Calculations on YScS3 (space group #62) with r2SCAN, on the structure from HSEsol yield an electronic permittivity in r2SCAN of 7.36. With r2SCAN, on the structure from r2SCAN+rVV10, we obtain for Li3BN2 (space group C2/m) an electronic permittivity in r2SCAN of 3.63. With r2SCAN, on the structure from r2SCAN+rVV10, we obtain for CsCuS (space group #63) an electronic permittivity in r2SCAN of 4.01.